Computed values

Mg3ScNi4 [P4/mmm], (110) surface, 8.7 Å film / GGA-PBEsol / average DOS within approximately ±0.2 eV of the Fermi level 0.498 states/eV per atom